| Crystal | Symmetry | Case | Theory | Remark | Result |
|---|---|---|---|---|---|
| amorphous In-Ga-Zn oxide (In:Ga:Zn = 3:1:1) | - | O atom (bonded to 4 In; 2.92 Å from the defect) at interstitial H (charge +1; as a hydroxyl; nearest metals In at 2.6 Å, In at 2.6 Å, In at 2.8 Å, In at 2.9 Å and In at 3.1 Å) | HSE06 on r²SCAN geometries | such values missed their lab check; a learned potential made the glass | oxygen-17 quadrupolar coupling C_Q 1.04 MHz |
| [Co(H2O)6]³⁺(aq) + F⁻(aq) ⇌ [CoF(H2O)5]²⁺(aq) + H2O | - | - | ωB97M-V/SMD//B3LYP-D4 with 12 explicit outer waters | this method missed its lab check; the method's mean absolute error on like measurements is 1.8 log units | decadic logarithm of the complexation constant at 25 °C 4.8; standard Gibbs free energy of reaction at 25 °C -27.1 kJ/mol |
| Cr single atom on a free-standing 1H-MoS2 monolayer with a single O-for-S substitution in the top S layer | - | - | HSE06+rVV10 on r²SCAN+rVV10 geometries | the same calculation in r2SCAN+rVV10 missed its lab check | Eb at the lowest-energy site, relative to the free atom (positive = bound) 1.48 eV; most favourable site energy, adatom on the perfect sheet taken as zero -0.26 eV |
| a-SiO2 with an OH site density of 4.1 sites/nm² | - | reaction O-H* + MoCl5 → O-MoCl4* + HCl at a full inhibitor layer of phenylphosphonic acid (bound by PhPO3H2 + OH* → PC6H6O3* + H2O; 3.4 per nm²), less one molecule per cell,, 1.45 nm² periodic slab model | rev-vdW-DF2//r²SCAN+rVV10 | not checked against measurements; one patch of a glass that a learned potential made; the slab has a lower form | net reaction energy with reactants and products at infinite separation 0.34 eV |
| wurtzite aluminum nitride | - | N vacancy (V_N), charge -2, spin 1/2, about Cs symmetry, nucleus: Al with 3 N at 2.02 to 2.04 Å, with the most spin | HSE06 | - | ²⁷Al quadrupolar coupling constant 2.64 MHz; electric field gradient asymmetry parameter 0.84; N↑ − N↓ in the atom's Voronoi cell 0.223 electrons; site-projected net spin of s character (PAW sphere) 0.001 electrons; integrated p spin density inside the atomic PAW sphere 0.042 electrons; d-orbital spin population in the atom's PAW sphere 0.025 electrons |
| lone chromium (Cr) atom on free-standing monolayer hexagonal BN with a single B vacancy whose 3 surrounding atoms are O-substituted | - | - | rev-vdW-DF2 on r²SCAN+rVV10 geometries | the same calculation in r2SCAN+rVV10 missed its lab check | Eb at the lowest-energy site, relative to the free atom (positive = bound) 0.35 eV; energy at the penetration transition state, referenced to the free atom 2.00 eV; most favourable site energy, adatom on the perfect sheet taken as zero -0.10 eV; energy at the top of the pass-through path measured from the adatom state on the pristine monolayer 2.24 eV |
| polar orthorhombic Hf0.5Zr0.5O2 (space group 29) with cation-site Gd at 6.25% and compensating O vacancies on 1.56% of the O sublattice | - | (111) film, equibiaxial strain +3%, one SQS realization, cell contents Hf15Zr15Gd2O63 | LDA | not checked against measurements | mean static dielectric constant at fixed strain 29.3; out-of-plane static dielectric constant at fixed strain 28.1; mean electronic dielectric constant 5.24; static dielectric constant along the long a axis at fixed strain 22.3; εb at fixed strain (static) 30.3; polar-axis (c) static dielectric constant, strain-clamped 35.4 |
| cubic diamond (carbon) | - | Be–B complex (Be_C–B_C), charge 0, nearly C3v symmetry, atom: the defect's B, with 3 C and 1 Be as neighbours | PBEsol at r²SCAN's lattice | - | Einstein frequency along the stiffest axis (all other atoms fixed) 1017 cm^-1 |
| V_O in a TaN(001)/m-HfO2(001)/TaN(001) stack | - | distance to the outermost electrode plane 6.2 Å, interface 2, in HfO2 (monoclinic), coordination 3 Hf, sheet density 7.5×10¹³ cm⁻² | LAK | one site in one model; not checked against measurements | defect formation energy at the electrode Fermi level, referenced to O2 molecules 6.87 eV; O scavenging energy with the electrode interior taking up this site's O interstitially (negative = energy gain) 4.73 eV; energy cost of moving oxygen from this site into an existing nitrogen vacancy in the electrode (negative when favourable) 4.68 eV; energy cost of taking O from this site to the nearer interface (negative = energy gain) 1.04 eV |
| few-layer GaS (3 layers, stacking order AbbA-BccB-CaaC) | - | atomic planes listed from the bottom, A/B/C for anions and a/b/c for cations | optB86b-vdW | not checked against measurements | E_VBM − E_vac (top side) -5.984 eV; conduction band minimum relative to the top vacuum level -4.085 eV |
| diamond cubic silicon | Fd-3m, No. 227 | B–Au complex (B_Si–Au_Si), charge +1, spin 1/2, about C3v symmetry, nucleus: Si with 4 Si at 2.35 to 2.36 Å, 5.74 Å from the atom with the most spin, mean of 3 alike | PBEsol on HSE06 geometries | sensitive to the k-mesh | N↑ − N↓ in the atom's Voronoi cell 0.011 electrons |
| bare molybdenum(110) | - | inhibitor layer of imidazole (bound by imidazole → C3H3N2* + ½ H2), 1.54 nm² periodic slab model | r²SCAN+rVV10 | this method missed its lab check on layers' densities and losses | reaction energy per newly adsorbed molecule as the surface density rises from 0 to 0.7 molecules/nm² -2.53 eV; reaction energy per newly adsorbed molecule as the surface density rises from 0.7 to 1.3 molecules/nm² -2.41 eV; reaction energy per newly adsorbed molecule as the surface density rises from 1.3 to 2 molecules/nm² -2.35 eV; reaction energy per newly adsorbed molecule as the surface density rises from 2 to 2.6 molecules/nm² -2.25 eV; reaction energy per newly adsorbed molecule as the surface density rises from 2.6 to 3.3 molecules/nm² -2.01 eV; reaction energy per newly adsorbed molecule as the surface density rises from 3.3 to 3.9 molecules/nm² -2.02 eV |